## densified amorphous SiO2 network, reaction Si-O + HCl → Si-Cl + H-O of one molecule with one Si-O bond, attack at the Si of one SiO4 unit, 1.63 Å bond taken as typical, leaving O shared by 2 Si with a bridging angle of 124°
PBE0-D3(BJ) on r2SCAN+rVV10 geometries results
remark: the same calculation in r2SCAN+rVV10 missed its lab check on reaction energies; the glass is a bond-switching model; the attacked bond doesn't fully break
energy of the product minus that of the free molecule plus the empty glass: 1.81 eV

## a-SiC:H (42 at.% H, Si40C44H60), reaction Si-CH3 + HBr → Si-Br + CH4 of one molecule with one Si-CH3 bond, at one typical 1.86 Å bond of the attacked SiC4 unit, leaving-group C attached to 3 H and 1 Si, its other bonds at 107°, 113° and 114° to this one
rev-vdW-DF2 on r2SCAN+rVV10 geometries results
remark: the same calculation in r2SCAN+rVV10 missed its lab check on reaction energies; the glass is a bond-switching model
reaction energy ΔE (from the isolated molecule and bare glass, byproduct released as gas, negative if favorable): -1.18 eV